r2SCAN+rVV10 on rev-vdW-DF2 geometries gives an ordered monolayer of the phosphonic acid C8H19O3P (R-PO(OH)2 → RPO3* + H2, R = octyl) on pristine Cu(111) (remark: not checked against measurements; a small difference, which magnifies errors; at one density or more, includes a rearrangement of the surface) a reaction energy per added molecule (on going from 4.55 to 5.21 per nm², negative if favourable) of -0.5 eV.

RPBE//r2SCAN+rVV10 predicts that an inhibitor layer of bis(dimethylamino)dimethylsilane (bound by SiMe2(NMe2)2 → SiC6H17N2* + ½ H2) on bare Mo(110) (1.54 nm² cell) (remark: r2SCAN+rVV10 missed its lab check on layers' densities and losses) has a reaction energy per added molecule (from 0 to 0.7 per nm²) of 0.49 eV and a reaction energy per added molecule (from 0.7 to 1.3 per nm²) of 1.24 eV.

rev-vdW-DF2//r2SCAN+rVV10 predicts that an inhibitor layer of octylphosphonic acid (bound by OctPO3H2 → PC8H18O3* + ½ H2) on bare W(110) surface (1.48 nm² cell) (remark: r2SCAN+rVV10 missed its lab check on layers' densities and losses) has a reaction energy per added molecule (from 4 to 4.7 per nm²) of -2.34 eV.

RPBE//r2SCAN+rVV10 gives an inhibitor layer of butylsilane (bound by SiH3(nBu) → SiC4H10* + H2) on bare Ru(0001) (1.57 nm² cell) (remark: r2SCAN+rVV10 missed its lab check on layers' densities and losses; some protons have moved) a reaction energy per added molecule (from 5.1 to 5.7 per nm²) of 1.33 eV and a reaction energy per added molecule (from 5.7 to 6.3 per nm²) of 1.28 eV.

BEEF-vdW on rev-vdW-DF2 geometries gives an ordered monolayer of the phosphonic acid C8H19O3P (R-PO(OH)2 → RPO3H* + H*, R = octyl, H* on a surface anion) on bare monoclinic WO3(001) substrate (remark: not checked against measurements; a small difference, which magnifies errors; at one density or more, protons moved, so the layer isn't quite the equation's product) a reaction energy per added molecule (on going from 1.84 to 3.69 per nm², negative if favourable) of -1.6 eV.

BEEF-vdW on rev-vdW-DF2 geometries gives an ordered monolayer of the silanetriol C11H24O3Si (O-H* + R-Si(OH)3 → O-Si(OH)2R* + H2O, R = undec-10-enyl) on α-SiO2(0001) (quartz) bearing 9.7 geminal Si-OH groups per nm² (remark: not checked against measurements; the silanes aren't cross-linked; a small difference, which magnifies errors; at one density or more, includes a rearrangement of the surface) a reaction energy per added molecule (on going from 3.25 to 4.87 per nm², negative if favourable) of -0.3 eV.

rev-vdW-DF2 gives an ordered monolayer of the thiol C2H6S (R-SH → RS* + H*, R = ethyl, H* on a surface anion) on bare Cu2O(111) (remark: not checked against measurements; a non-stoichiometric surface may be more stable; a small difference, which magnifies errors; at one density or more, the molecules pull a cation off the surface, and may etch it; at one density or more, includes a rearrangement of the surface) a reaction energy per added molecule (on going from 3.23 to 4.84 per nm², negative if favourable) of -1.8 eV.

HSE06-D3(BJ)//r2SCAN+rVV10 gives an inhibitor layer of trichloro(propyl)silane (bound by Si(nPr)Cl3 + H* → SiC3H7Cl2* + HCl) on amorphous Si3N4, surface groups: 4.3 NH2/nm² + 4.3 NH/nm² (1.16 nm² cell) (remark: r2SCAN+rVV10 missed its lab check on layers' densities and losses; one patch of a glass that a learned potential made; sensitive to the site; the slab has a lower form) a reaction energy per added molecule (from 0 to 0.9 per nm²) of -0.77 eV, a reaction energy per added molecule (from 0.9 to 1.7 per nm²) of -0.44 eV, a reaction energy per added molecule (from 1.7 to 2.6 per nm²) of -0.11 eV and a reaction energy per added molecule (from 2.6 to 3.4 per nm²) of 0.55 eV.

optB88-vdW on rev-vdW-DF2 geometries predicts that an ordered monolayer of the amine C12H27N (R-NH2 → RNH2*, R = dodecyl) on bare monoclinic HfO2(001) substrate (remark: not checked against measurements; a small difference, which magnifies errors; at one density or more, includes a rearrangement of the surface) has a reaction energy per added molecule (on going from 2.53 to 3.79 per nm², negative if favourable) of -2.9 eV.

optB88-vdW//r2SCAN+rVV10 predicts that an inhibitor layer of 1,2-ethanedithiol (bound by ethanedithiol → C2H5S2* + ½ H2) on bare TiN(100) surface (1.78 nm² cell) (remark: r2SCAN+rVV10 missed its lab check on layers' densities and losses) has a reaction energy per added molecule (from 0 to 0.6 per nm²) of -1.90 eV, a reaction energy per added molecule (from 0.6 to 1.1 per nm²) of -2.10 eV, a reaction energy per added molecule (from 1.1 to 1.7 per nm²) of -1.98 eV, a reaction energy per added molecule (from 1.7 to 2.2 per nm²) of -2.16 eV, a reaction energy per added molecule (from 2.2 to 2.8 per nm²) of -2.12 eV and a reaction energy per added molecule (from 2.8 to 3.4 per nm²) of -1.62 eV.

HSE06-D3(BJ)//r2SCAN+rVV10 gives an inhibitor layer of acetylacetone (enol) (bound by Hacac + OH* → C5H7O2* + H2O) on amorphous Ta2O5 with 4.7 OH per nm² (1.27 nm² cell) (remark: r2SCAN+rVV10 missed its lab check on layers' densities and losses; one patch of a glass that a learned potential made; the slab has a lower form) a reaction energy per added molecule (from 0 to 0.8 per nm²) of -0.87 eV, a reaction energy per added molecule (from 0.8 to 1.6 per nm²) of -0.60 eV, a reaction energy per added molecule (from 1.6 to 2.4 per nm²) of -0.28 eV, a reaction energy per added molecule (from 2.4 to 3.1 per nm²) of -0.02 eV and a reaction energy per added molecule (from 3.1 to 3.9 per nm²) of 0.38 eV.

optB88-vdW//r2SCAN+rVV10 gives an inhibitor layer of 1,2-ethanedithiol (bound by ethanedithiol + OH* → C2H5S2* + H2O) on amorphous Al2O3 with 7.2 OH/nm² (1.11 nm² cell) (remark: r2SCAN+rVV10 missed its lab check on layers' densities and losses; one patch of a glass that a learned potential made; the full layer is unfavourable at 200 °C and 100 Pa; the slab has a lower form) a reaction energy per added molecule (from 1.8 to 2.7 per nm²) of 0.09 eV and a reaction energy per added molecule (from 2.7 to 3.6 per nm²) of 0.47 eV.

r2SCAN+rVV10 gives an inhibitor layer of butanethiol (bound by BuSH → C4H9S* + ½ H2) on bare Co(0001) surface (1.47 nm² cell) (remark: this method missed its lab check on layers' densities and losses) a reaction energy per added molecule (from 0 to 0.7 per nm²) of -2.10 eV, a reaction energy per added molecule (from 0.7 to 1.4 per nm²) of -2.06 eV, a reaction energy per added molecule (from 1.4 to 2 per nm²) of -2.08 eV, a reaction energy per added molecule (from 2 to 2.7 per nm²) of -2.13 eV, a reaction energy per added molecule (from 2.7 to 3.4 per nm²) of -1.83 eV and a reaction energy per added molecule (from 3.4 to 4.1 per nm²) of -1.83 eV.